amorphous SiO2 surface with OH at an areal density of 4.1 nm⁻², intact adsorbed Si(nPr)(OMe)3, at a coverage of 0.69/nm² by r2SCAN on r2SCAN+rVV10 geometries (remark: one small patch, and a learned potential made the glass; the surface is metastable, as it has a lower form) → ΔE_vac relative to the adsorbate-free surface -0.29 eV